DFT results

With r2SCAN meta-GGA, we obtain for the titanium vanadium phosphide TiVP₂ in P3̄m1 an absolute value of eQV_zz/h at the vanadium nucleus of 3.83 MHz, a highest pure quadrupole resonance frequency of vanadium of 0.816 MHz, a V_zz at the P nucleus of 0.20 ×10²¹ V/m² and an EFG asymmetry (P) of 0.84.